Simulation summary

r²SCAN gives CaSn₂ [Cmcm] a volume per atom of 27.6 Å^3/atom.